Simulation summary

compound	space group	system	functional	remark	result
gas-phase dissociation Sb(vinyl)3 → Sb(vinyl)2 + C2H3	-	-	ωB97M-V//ωB97X-D3(BJ)	not checked against measurements	dissociation energy at 0 K 2.70 eV
(2×1)-reconstructed Si(100) surface with each dimer capped by one NH2 and one H and all NH2 on the same side of the row	-	band of the antisymmetric C-H stretch of CH3 bonded to Si (6 modes per cell) at the reacting site after the step N-H* + SiMe3(NMe2) → N-SiMe3* + HNMe2, cell area 1.2 nm²	PBEsol	the product may have lower forms	average length of the stretching bonds 1.104 Å
Sc-substituted polar orthorhombic Hf0.5Zr0.5O2 with Sc on 18.8% of cation sites and 4.69% of the O sites vacant to compensate it	-	zero external stress, random alloy modelled by one Hf13Zr13Sc6O61 SQS	HSE06	not checked against measurements; the polar phase is strongly distorted; a more distorted form of the stress-free polar phase is lower	calculated band-gap energy (counting any defect levels) 5.38 eV
alpha-alumina	No. 167	Sb dopant on an Al site, charge -1, spin 1/2, about C3 symmetry, nucleus: Al with 6 O at 1.80 to 1.99 Å, 3.94 Å from the atom with the most spin, mean of 3 alike	DD-PBE0 on HSE06 geometries	the isotropic part lacks core polarization	²⁷Al isotropic hyperfine coupling constant 3.25 MHz; ²⁷Al anisotropic hyperfine constant b (A∥ = a + 2b) 0.47 MHz
Ge–Si oxidation by H2O2(aq) in SiGe modeled as the Ge(SiH3)2F-SiH3 cluster	-	3 addl. explicit H2O, 1 M etchant, alt. path (not lowest found), stepwise oxidation	ωB97M-V/SMD//B3LYP-D4	this method missed its lab check; ωB97M-V's barriers for Ge and SiGe are far above those from measured etch rates	activation free energy at 25 °C (largest rise from the reactants or any earlier minimum) 108.9 kJ/mol
TS3 structure on the Ga–Sb cleavage pathway of Ga(OH)2(H2O)-SbH2 (a molecular model of GaSb) reacting with HCl in water	-	3 further explicit waters, etchant at 1 mol/L, its parts already together, a path on which the metal first binds the new group; at this point: Ga-O forms and Ga-Sb breaks	ωB97M-V/SMD//B3LYP-D4	-	Wiberg index of the scissile Ga–Sb bond to the leaving group 0.71; IAO net charge q(Ga) of the central atom 0.94 e; intrinsic atomic orbital (IAO) charge of the departing antimony 0.69 e; Ga-O Wiberg bond order (forming bond) 0.10
the gas-phase dissociative electron attachment e⁻ + InCl3(NCMe) → InCl3⁻ + MeCN	-	NCMe: acetonitrile	r2SCAN-D4//ωB97X-D3(BJ)	not checked against measurements	thermochemical threshold at 0 K -1.59 eV
aqueous cleavage of the Si-N bond of Si(SiH3)(NH2)2-NHSiH3 (a cluster model of silicon-rich nitride) by water (helped by H3PO4)	-	with 3 extra explicit water molecules and 1 M etchant, via an associative route	ωB97M-V/C-PCM//B3LYP-D4	this method missed its lab check	reactant-complex free energy at 25 °C, referenced to the free reactants 4.3 kJ/mol; G_rel of the 1st TS (forming Si–O bond, 25 °C, zero at separated reactants) 37.6 kJ/mol; free energy of intermediate 1 (adduct) at 25 °C with respect to the separated reactants 9.6 kJ/mol; free energy of the second transition state (2 hydrogen transfers) with respect to the isolated reactants at 25 °C 17.7 kJ/mol; ΔG(IM2) relative to isolated reactants (adduct, T = 25 °C) -38.0 kJ/mol; TS3 free energy referenced to the free reactants (H transfer, 25 °C) 13.0 kJ/mol
w-GaN:In with In at 25% of cation sites	-	zero stress, single Ga36In12N48 SQS, monodomain state	PBEsol	not checked against measurements	piezoelectric coefficient e33 0.89 C/m²; piezoelectric coefficient e31 -0.48 C/m²; piezoelectric coefficient e15 -0.33 C/m²; thin-film piezoelectric stress constant e31,f (clamped) -0.74 C/m²
gallium antimonide	-	As dopant on a Ga site	HSE06	an unsure finite-size correction	zero-phonon transition energy for hole capture by the q = 0 defect 0.44 eV; lattice reorganization energy λ (h⁺ capture, initial q = 0) 0.12 eV; avg. phonon energy (h⁺ capture at q = 0) 19 meV; lower-bound Huang-Rhys factor for capture of a hole by the defect with charge 0 6.3; classical nonradiative hole-trapping barrier (defect charge 0 before capture) 0.21 eV; peak emission energy E_em for hole capture at charge 0 (if radiative) 0.32 eV
reactant complex of the gas-phase protolysis WH2Cp2 + HCOOH → WH(HCOO)Cp2 + H2	-	S = 0	PW6B95-D3(BJ)//ωB97X-D3(BJ)	not checked against measurements	enthalpy at 298 K with respect to the infinitely separated reactants -38.6 kJ/mol
an isolated pair of neutral Mn and Fe atoms	-	lowest electronic state found, head-on collision, by centre-of-mass energy	scalar-relativistic LDA	not checked against measurements	apsis of the collision at 1 eV 1.404 Å; apsis of the collision at 3 eV 1.342 Å; apsis of the collision at 10 eV 1.224 Å; apsis of the collision at 30 eV 1.079 Å; apsis of the collision at 100 eV 0.885 Å; apsis of the collision at 300 eV 0.694 Å